DFT results

## β-silicon nitride, C atom occupying a N lattice site paired with interstitial H, ground-state structure at each charge state q
HSE06 results
remark: the pair may not be bound; its two charges lie on unlike sites or axes; not checked against measurements
(2+/0) CTL above the VBM: 0.08 eV
pressure coefficient of ε(+2/0) − EV: 0 meV/GPa
pressure derivative of the (+2/0) level depth below the conduction-band minimum: 13 meV/GPa

## cubic boron arsenide [F-43m], Co atom occupying a B lattice site
DD-RSH-CAM results
remark: less sure for a partly filled d or f shell; this method missed its lab check
(0/1-) CTL above the VBM: 0.47 eV
(0/1-) CTL below the CBM: 1.33 eV

## alpha-quartz silicon dioxide, F atom occupying an O lattice site, ground-state structure at each charge state q
HSE06 results
remark: not checked against measurements
(1+/1-) CTL above the VBM: 5.19 eV
pressure coefficient of ε(+1/-1) − EV: 3 meV/GPa
pressure derivative of the (+1/-1) level depth below the conduction-band minimum: 102 meV/GPa

## diamond cubic Si [Fd-3m], vacancy of Si next to interstitial H, net spin 1 μB at charge 0 and 2 μB at charge -1
HSE06 results
remark: the spin is unsure
(0/1-) CTL above the VBM: 0.79 eV
(0/1-) CTL below the CBM: 0.35 eV

## monoclinic hafnia, H atom occupying an O lattice site, Wyckoff position 4e, coordinated by 3 Hf and 1 O at an average distance of 2.19 Å
r2SCAN with HSE06 band edges + a polaron self-interaction correction results
remark: a charge may not be stable; the host's gap may be too narrow; the carriers probably lie mostly on the host's atoms; this method missed its lab check
(1+/0) CTL above the VBM: 5.02 eV
(1+/0) CTL below the CBM: 0.66 eV

## N on O's site in amorphous Ga-Zn oxide (Ga:Zn = 5:1), at an O site originally bonded to Ga at 1.83 Å, Ga at 1.84 Å, Ga at 1.92 Å
HSE06 results
remark: a learned potential made the glass; not checked against measurements, and a related check on crystals missed; one site in one model
(1+/1-) CTL above the VBM: 1.37 eV

## HZO (HfZrO4) [Pc], W atom occupying a Hf lattice site, net spin moment: 1 μB for charge -5, 0 μB for charge -6
r2SCAN results
remark: one charge is never the lowest (negative U); the same atoms are lower as another defect; an unsure charge correction; one charge would lose its carrier to a band; the host itself traps this carrier about as well; this method missed its lab check
(5-/6-) CTL above the VBM: 4.68 eV
(5-/6-) CTL below the CBM: -0.21 eV

## monoclinic zirconium dioxide, Al atom occupying a Zr lattice site paired with an O vacancy, ground-state structure at each charge state q
HSE06 results
remark: its two charges lie on unlike sites or axes; not checked against measurements
(0/1-) CTL above the VBM: 4.56 eV
pressure coefficient of ε(0/-1) − EV: -9 meV/GPa
pressure derivative of the (0/-1) level depth below the conduction-band minimum: 6 meV/GPa

## interstitial Cu atom in amorphous hydrogenated silicon carbonitride, a-SiCN:H, containing 21 at.% H, averaged over the lowest-energy site in each cell
r2SCAN+rVV10 on r2SCAN geometries results
remark: not checked against measurements; the glass is a bond-switching model; the guest binds to a flaw of the glass in some cells; an electronic state is unsure; inside a band
(2+/1+) CTL above the VBM: -0.50 eV

## nitrogen incorporated in place of oxygen in a low-density amorphous InGaZnO4 network (mass density 5.24 g/cm³), O site, original bond lengths 1.91 Å (Ga), 1.95 Å (Zn), 2.17 Å (In)
HSE06 results
remark: a learned potential made the glass; not checked against measurements, and a related check on crystals missed; one site in one model
(1+/1-) CTL above the VBM: 1.20 eV

## interstitial O in amorphous Ga-Zn oxide (Ga:Zn = 1:5), at a site where it rests at charge 0 as a peroxide ion, with O bonded to Zn at 1.99 Å, Zn at 2.02 Å, and O bonded to Zn at 2.05 Å, Zn at 2.12 Å
HSE06 results
remark: a learned potential made the glass; not checked against measurements, and a related check on crystals missed; one site in one model
(0/2-) CTL above the VBM: 1.26 eV

## substitutional defect Ag_Sn in an unsupported 1T-SnS2 sheet one monolayer thick
dielectric-dependent range-separated hybrid r2SCAN results
remark: the same atoms are lower as another defect; such values missed their lab check
(1+/0) CTL above the VBM: 1.24 eV
(1+/0) CTL below the CBM: 2.35 eV
position of the +1/0 defect transition level relative to E_vac: -6.79 eV

## c-boron nitride, interstitial Cr
DD-RSH-CAM results
remark: a lower state may be missing; less sure for a partly filled d or f shell; this method missed its lab check
(3+/2+) CTL above the VBM: 0.89 eV
(3+/2+) CTL below the CBM: 5.65 eV
(2+/1+) CTL above the VBM: 2.16 eV
(2+/1+) CTL below the CBM: 4.38 eV
(1+/0) CTL above the VBM: 3.69 eV
(1+/0) CTL below the CBM: 2.85 eV

## substitutional CN on the S site in a freestanding 2H-MoS2 monolayer
rev-vdW-DF2 results
remark: such values missed their lab check
(1+/0) CTL above the VBM: 0.62 eV
(1+/0) CTL below the CBM: 1.11 eV
position of the +1/0 defect transition level relative to E_vac: -5.54 eV
(0/1-) CTL above the VBM: 1.61 eV
(0/1-) CTL below the CBM: 0.12 eV
position of the 0/-1 defect transition level relative to E_vac: -4.55 eV

## 4H-silicon carbide, Ca atom occupying a Si lattice site, Si_k site, net magnetic moment 2 μB when the charge is 0 and 1 μB when it is -1
HSE06 results
remark: the spin is unsure
(0/1-) CTL above the VBM: 1.07 eV
(0/1-) CTL below the CBM: 2.07 eV

## substrate-free 1L 2H-MoTe2 containing an intralayer Cr interstitial
rev-vdW-DF2 results
remark: such values missed their lab check
(2+/1+) CTL above the VBM: -0.27 eV
(2+/1+) CTL below the CBM: 1.38 eV
position of the +2/+1 defect transition level relative to E_vac: -5.35 eV

## ferroelectric lithium tantalate, interstitial Ti
HSE06 results
remark: a lower state may be missing; the guest may have taken a host atom's site; less sure for a partly filled d or f shell; a charge may not be stable; the host's gap is unsure; this method missed its lab check
(3+/2+) CTL above the VBM: 4.78 eV
(3+/2+) CTL below the CBM: 0.71 eV
(2+/1+) CTL above the VBM: 4.94 eV
(2+/1+) CTL below the CBM: 0.55 eV

## cubic dysprosia, Si atom occupying an O lattice site
r2SCAN with HSE06 band edges results
remark: an unsure finite-size correction; a charge may not be stable; the host's gap may be too narrow; 4f levels left out
(6+/5+) CTL above the VBM: 2.05 eV
(6+/5+) CTL below the CBM: 3.40 eV

## freestanding 2H-phase MoSe2 monolayer with two neighboring Se vacancies in the same Se plane
rev-vdW-DF2 results
remark: such values missed their lab check
(1-/2-) CTL above the VBM: 2.06 eV
(1-/2-) CTL below the CBM: -0.56 eV
position of the -1/-2 defect transition level relative to E_vac: -3.48 eV

## wurtzite gallium(III) nitride, Cr atom occupying a Ga lattice site, net spin moment: 3 μB for charge 0, 4 μB for charge -1
r2SCAN results
remark: one charge would lose its carrier to a band; this method missed its lab check
(0/1-) CTL above the VBM: 2.72 eV
(0/1-) CTL below the CBM: -0.35 eV

## α-germanium, substitutional Pt atom, net spin moment: 0 μB for charge 0, 1 μB for charge -1
HSE06 results
remark: the spin is unsure
(0/1-) CTL above the VBM: 0.48 eV
(0/1-) CTL below the CBM: 0.31 eV
measured: Ge (Fd-3m): defect level above the valence band 0.67 eV (for Pt, acceptor), defect level below the conduction band 0.12 eV (for Pt, acceptor)

## wurtzite aluminum nitride, Mo atom occupying an Al lattice site, ground-state structure at each charge state q
DD-r2SCAN results
remark: the spin is unsure; not checked against measurements
(1+/0) CTL above the VBM: 4.34 eV
pressure coefficient of ε(+1/0) − EV: 3 meV/GPa
pressure derivative of the (+1/0) level depth below the conduction-band minimum: 41 meV/GPa

## zinc-blende GeSi [F-43m], O atom occupying a Ge lattice site
G0W0 from r2SCAN + r2SCAN relaxation energies results
remark: a less sure level; not converged with the cell's size; not checked against measurements
(0/1-) CTL above the VBM: 0.71 eV

## adatom of Se on the Se face on free-standing monolayer WSSe (Janus 2H)
r2SCAN+rVV10 results
remark: such values missed their lab check
(0/1-) CTL above the VBM: 2.03 eV
(0/1-) CTL below the CBM: -0.18 eV
position of the 0/-1 defect transition level relative to E_vac: -3.63 eV

## tungstenite (tungsten disulphide) [P6_3/mmc], C atom occupying a S lattice site
G0W0 from r2SCAN + r2SCAN+rVV10 relaxation energies results
remark: not converged with the cell's size; not checked against measurements
(0/1-) CTL above the VBM: 0.69 eV

## tetragonal BTO, interstitial Ru
r2SCAN with HSE06 band edges results
remark: the perfect host is probably unstable at 0 K; a lower state may be missing; less sure for a partly filled d or f shell; a charge may not be stable; the host's gap is unsure
(3+/2+) CTL above the VBM: 1.98 eV
(3+/2+) CTL below the CBM: 1.32 eV
(2+/1+) CTL above the VBM: 2.00 eV
(2+/1+) CTL below the CBM: 1.31 eV

## cubic SrTiO3 [Pm-3m], Ni on Sr's site
DD-RSH-CAM results
remark: less sure for a partly filled d or f shell; a charge may not be stable; this method missed its lab check
(0/2-) CTL above the VBM: 4.25 eV
(0/2-) CTL below the CBM: 0.02 eV

## rutile titania, interstitial Ar
HSE06 results
remark: the carriers may be the host's own; a lower state may be missing; the guest may have taken a host atom's site; the host's gap is unsure; this method missed its lab check
(2+/0) CTL above the VBM: 1.83 eV
(2+/0) CTL below the CBM: 1.58 eV

## tetragonal PbTiO3 [P4mm], Na on Pb's site
DD-RSH-CAM + a hydrogenic model with r2SCAN's band mass results
remark: this method missed its lab check
(0/1-) CTL above the VBM: 0.00 eV
(0/1-) CTL below the CBM: 3.88 eV

## Zn on Sn's site in free-standing monolayer 1T-SnSe2
HSE06 results
remark: one charge is never the lowest in HSE06 (negative U); such values missed their lab check
(0/1-) CTL above the VBM: 1.63 eV
(0/1-) CTL below the CBM: -0.10 eV
position of the 0/-1 defect transition level relative to E_vac: -4.95 eV

## zirconium orthosilicate (ZrSiO4) [I4_1/amd], Si vacancy, ground-state structure at each charge state q
HSEsol results
remark: the same atoms are lower as another defect; a doubtful state; not checked against measurements
(0/1-) CTL above the VBM: 2.29 eV
pressure coefficient of ε(0/-1) − EV: -1 meV/GPa
pressure derivative of the (0/-1) level depth below the conduction-band minimum: 27 meV/GPa

## zinc-blende aluminum arsenide [F-43m], Rh atom occupying an Al lattice site
r2SCAN with HSE06 band edges results
remark: less sure for a partly filled d or f shell
(0/1-) CTL above the VBM: 1.39 eV
(0/1-) CTL below the CBM: 0.70 eV